Simulation summary

We ran rev-vdW-DF2 on the reaction Rh(acac)3* + O* → Rh(acac)2* + CH3C(O)2CHC(CH3)O* on Rh(211) (acac: acetylacetonate) (remark: this method missed its lab check; only an estimate, as no saddle converged) and found that its reaction barrier referenced to the separately adsorbed reactants is 2.38 eV.
When the reaction Ir(CH2CHCHCH2)(Cp)* + O* → Ir(Cp)* + CH2CHCHCH2O* on Ir(211) precovered with 7.7 O per nm² (surface cell area 1.82 nm²) is calculated with rev-vdW-DF2 (remark: this method missed its lab check on clean surfaces' barriers; the barrier may be too high, as the path starts above the reactants' lowest state; the barrier may be too low, as DFT didn't follow the whole path; DFT didn't follow the whole path), the reaction barrier referenced to the separately adsorbed reactants is 1.85 eV.